Simulation summary

1. Ti4NbGe3 [I4/mcm]: r2SCAN shortest Ge–Ge bond length 2.56 Å, shortest Nb–Nb bond length 2.56 Å, closest Ti–Ge contact distance 2.64 Å
2. monoclinic Br6 Ce1 La2 [C2/m, No. 12]: r2SCAN+rVV10 closest La–Br contact distance 2.97 Å, closest Ce–Br contact distance 3.06 Å
3. rhombohedral Ag3 Bi2 Cs2 Rb1 [R-3m, No. 166]: r2SCAN+rVV10 closest Ag–Bi contact distance 2.79 Å, closest Cs–Bi contact distance 3.76 Å, closest Rb–Bi contact distance 4.24 Å
4. rhombohedral scandium dihydrogen phosphate (Sc(H2PO4)3) [R3c, No. 161]: r2SCAN closest H–O contact distance 0.98 Å, closest P–O contact distance 1.49 Å, closest Sc–O contact distance 2.07 Å
5. orthorhombic O6 Pb1 Sr1 Ti2 [Amm2, No. 38]: r2SCAN closest Ti–O contact distance 1.79 Å, closest Pb–O contact distance 2.48 Å, closest Sr–O contact distance 2.67 Å
6. tetragonal anhydrous calcium sulfate (CaSO4) [I4_1/amd, No. 141]: r2SCAN closest S–O contact distance 1.48 Å, closest Ca–O contact distance 2.40 Å
7. monoclinic Ag2 Cu4 F9 [C2/c, No. 15]: r2SCAN closest Cu–F contact distance 1.92 Å, closest Ag–F contact distance 2.33 Å
8. cubic Co6 La12 Pt1 [Im-3, No. 204]: r2SCAN shortest Co–Co bond length 2.26 Å, closest La–Co contact distance 2.80 Å, closest La–Pt contact distance 3.58 Å
9. Zr3SiSe3 [I4132]: r2SCAN closest Zr–Si contact distance 2.64 Å, closest Zr–Se contact distance 2.74 Å
10. Ho2Ti2O5S2 [I4/mmm]: r2SCAN closest Ti–O contact distance 1.80 Å, closest Ho–O contact distance 2.42 Å, closest Ho–S contact distance 2.80 Å
11. TiTaPd4 [P4/mmm]: r2SCAN closest Ta–Pd contact distance 2.71 Å, closest Ti–Pd contact distance 2.71 Å
12. Ti2Nb3Al3 [Pmmm]: r2SCAN shortest Al–Al bond length 2.82 Å, closest Nb–Al contact distance 2.82 Å, closest Ti–Al contact distance 2.82 Å, closest Ti–Nb contact distance 2.82 Å
13. rhombohedral Ba1 Cl6 Na2 Pb1 [R3, No. 146]: r2SCAN+rVV10 closest Na–Cl contact distance 2.70 Å, closest Pb–Cl contact distance 2.89 Å, closest Ba–Cl contact distance 3.04 Å
14. monoclinic O5 Os1 Sr1 [Cc, No. 9]: r2SCAN closest Os–O contact distance 1.76 Å, closest Sr–O contact distance 2.54 Å
15. tetragonal magnesium monoxide (MgO) [P4_2/mnm, No. 136]: r2SCAN closest Mg–O contact distance 1.95 Å
16. orthorhombic Ga1 Pt4 Y1 [Cmcm, No. 63]: r2SCAN closest Pt–Ga contact distance 2.42 Å, shortest Pt–Pt bond length 2.76 Å, closest Y–Pt contact distance 2.80 Å
17. orthorhombic Dy1 N2 P1 [Pmmn, No. 59]: r2SCAN closest P–N contact distance 1.59 Å, closest Dy–N contact distance 2.38 Å
18. orthorhombic La3 Ni1 Ru1 [Pmmn, No. 59]: r2SCAN closest Ni–Ru contact distance 2.63 Å, closest La–Ru contact distance 2.73 Å, closest La–Ni contact distance 2.87 Å
19. orthorhombic Ag2 Eu1 Se4 Si1 [I222, No. 23]: r2SCAN+rVV10 closest Si–Se contact distance 2.28 Å, closest Ag–Se contact distance 2.61 Å, closest Eu–Se contact distance 3.20 Å
20. La2FeAgN [P4/mmm]: r2SCAN closest Fe–N contact distance 1.85 Å, closest La–N contact distance 2.67 Å, closest La–Ag contact distance 3.25 Å
21. monoclinic Co2 Fe8 Rh1 [C2/m, No. 12]: r2SCAN closest Fe–Co contact distance 2.43 Å, shortest Fe–Fe bond length 2.46 Å, closest Fe–Rh contact distance 2.53 Å
22. tetragonal Al1 Cl1 O3 Sr2 [P4/nmm, No. 129]: r2SCAN closest Al–O contact distance 1.80 Å, closest Sr–O contact distance 2.49 Å, closest Sr–Cl contact distance 2.95 Å
23. monoclinic Ge1 La4 Rh1 [P2_1/m, No. 11]: r2SCAN closest La–Rh contact distance 2.84 Å, closest La–Ge contact distance 3.13 Å
24. triclinic Ca1 Fe1 O14 P4 V1 [P1, No. 1]: r2SCAN+U closest P–O contact distance 1.49 Å, closest V–O contact distance 1.83 Å, closest Fe–O contact distance 1.97 Å, closest Ca–O contact distance 2.24 Å
25. monoclinic Mn1 Ni2 Te3 [C2/m, No. 12]: r2SCAN closest Ni–Te contact distance 2.47 Å, closest Ni–Mn contact distance 2.70 Å
26. rhombohedral Ni2 Rb1 Se3 [R-3m, No. 166]: r2SCAN closest Ni–Se contact distance 2.32 Å, closest Rb–Ni contact distance 3.43 Å
27. LaCeH2I4 [P-6m2]: r2SCAN+rVV10 closest Ce–H contact distance 2.42 Å, closest La–H contact distance 2.42 Å, closest Ce–I contact distance 3.24 Å, closest La–I contact distance 3.26 Å
28. cubic Cr1 Ge1 V6 [Pm-3, No. 200]: r2SCAN shortest V–V bond length 2.30 Å, closest V–Cr contact distance 2.63 Å, closest V–Ge contact distance 2.65 Å
29. C10H26Cu3N4O20 [P-1]: r2SCAN+U+rVV10 closest H–O contact distance 0.97 Å, closest H–C contact distance 1.08 Å, closest C–O contact distance 1.25 Å, shortest N–N bond length 1.32 Å, closest N–C contact distance 1.36 Å, closest N–Cu contact distance 1.95 Å
30. orthorhombic Ce1 Ir1 Sb1 [Pnma, No. 62]: r2SCAN closest Ir–Sb contact distance 2.69 Å, closest Ce–Ir contact distance 3.01 Å
31. monoclinic C6H4Br2O2S [Cc, No. 9]: r2SCAN+rVV10 closest C–H contact distance 1.09 Å, closest C–O contact distance 1.35 Å, shortest C–C bond length 1.37 Å, closest C–S contact distance 1.72 Å, closest C–Br contact distance 1.87 Å
32. tetragonal Al4 Pd1 Si1 [I4_1/amd, No. 141]: r2SCAN closest Pd–Al contact distance 2.53 Å, closest Al–Si contact distance 2.60 Å